Simulation summary

hexagonal ZrTaN₂ (space group P6̄2m, #189) by LDA => near-Fermi-level density of states (DOS, window half-width ≈ 0.4 eV) 0.483 states/eV per atom
tetragonal ordered CdCuAs₀.₇₅P₀.₂₅ (space group I4mm, #107), on the lattice of Mg4Cu4As3P by LDA => near-Fermi-level density of states (DOS, window half-width ≈ 0.4 eV) 0.263 states/eV per atom
Pt3Si (space group C2/m) by r2SCAN => near-Fermi-level density of states (DOS, window half-width ≈ 0.4 eV) 0.300 states/eV per atom
L12 AlCu₃ by r2SCAN+SOC => near-Fermi-level density of states (DOS, window half-width ≈ 0.4 eV) 0.291 states/eV per atom
tetragonal Zn₂LaBaSr₈ (space group I4/mmm, #139) by r2SCAN => near-Fermi-level density of states (DOS, window half-width ≈ 0.4 eV) 1.279 states/eV per atom, highest Γ-point phonon frequency of the simulation cell 115.1 cm⁻¹, ΔH_mix relative to Sr₄LaZn (P4/mmm) and Sr₄BaZn (P4/mmm) 22.44 meV atom⁻¹
trigonal Al₂Nb₃Ti₃C₄ (space group P3m1, #156) by r2SCAN => near-Fermi-level density of states (DOS, window half-width ≈ 0.4 eV) 0.313 states/eV per atom
orthorhombic AgMg₂Eu (space group Cmcm, #63) by HSE06 => near-Fermi-level density of states (DOS, window half-width ≈ 0.4 eV) 0.490 states/eV per atom, degree of spin polarisation around EF 5.96 %, highest Γ-point phonon frequency of the simulation cell 218.3 cm⁻¹, maximum atom-resolved spin moment 7.018 μ_B
monoclinic ordered Si₀.₅Ge₀.₅SSe (space group C2/m, #12) by r2SCAN+D3(BJ) => near-Fermi-level density of states (DOS, window half-width ≈ 0.4 eV) 0.146 states/eV per atom, highest Γ-point phonon frequency of the simulation cell 530.7 cm⁻¹
orthorhombic Cu₂ScYSi₂ (space group Imm2, #44) by HSE06 => near-Fermi-level density of states (DOS, window half-width ≈ 0.4 eV) 0.267 states/eV per atom, highest Γ-point phonon frequency of the simulation cell 364.5 cm⁻¹
CrMoSi4C6 (space group P3m1) by LAK => near-Fermi-level density of states (DOS, window half-width ≈ 0.4 eV) 0.184 states/eV per atom, degree of spin polarisation around EF 15.81 %, maximum atom-resolved spin moment 2.295 μ_B
hcp Ag (space group P63/mmc) by LDA => near-Fermi-level density of states (DOS, window half-width ≈ 0.4 eV) 0.296 states/eV per atom
NbWMo4 (space group P-1) by r2SCAN => near-Fermi-level density of states (DOS, window half-width ≈ 0.4 eV) 0.488 states/eV per atom